First-principles data

DFT-r2SCAN run on rhombohedral intermetallic Zr3Fe8Cu in R3m finished: magnetisation = 1.05 T, spin polarisation at Fermi level = -29 %
DFT-r2SCAN run on orthorhombic intermetallic Sc8CoAl2 in Immm finished: magnetisation = 0.16 T, spin polarisation at Fermi level = 10 %
DFT-r2SCAN run on cubic intermetallic Mo6RuGa in Pm-3 finished: magnetisation = 0.11 T, spin polarisation at Fermi level = -5 %
r2SCAN+U run on monoclinic lanthanum tungsten oxide La5W2O12 in C2/m finished: magnetisation = 0.040 T
r2SCAN+U run on rhombohedral yttrium neptunium oxide Y6NpO12 in R-3 finished: magnetisation = 0.044 T
DFT-r2SCAN run on Sr2Rh4SnBi3 in P-4m2 finished: magnetisation = 0.031 T, spin polarisation at Fermi level = 8 %
r2SCAN+U run on AcNbVO6 in C2 finished: magnetisation = 0.093 T
r2SCAN+rVV10 run on RbCeTiSe4 in P21/m finished: magnetisation = 0.054 T
DFT-r2SCAN run on tetragonal intermetallic Mn3Ni4Ga in I4/mmm finished: magnetisation = 1.69 T, spin polarisation at Fermi level = -12 %
r2SCAN+rVV10 run on Cs3BaCe2S6 in C2/m finished: magnetisation = 0.030 T, spin polarisation at Fermi level = 100 %
DFT-r2SCAN run on tetragonal sodium strontium lanthanum fluoride Na2SrLaF8 in I-4m2 finished: magnetisation = 0.064 T, spin polarisation at Fermi level = -100 %
DFT-r2SCAN run on cubic intermetallic ScVFe4 in F-43m finished: magnetisation = 0.87 T, spin polarisation at Fermi level = -41 %
r2SCAN+U+rVV10 run on monoclinic copper magnesium chloride CuMg5Cl12 in C2/m finished: magnetisation = 0.030 T
DFT-r2SCAN run on cubic intermetallic VMn2Ru in F-43m finished: magnetisation = 0.45 T, spin polarisation at Fermi level = 9 %
DFT-r2SCAN run on tetragonal manganese cobalt zinc nitride MnCo2ZnN in P4/mmm finished: magnetisation = 1.26 T, spin polarisation at Fermi level = -51 %
r2SCAN+U run on monoclinic strontium iron tungsten oxide Sr5Fe4WO15 in C2/m finished: magnetisation = 0.31 T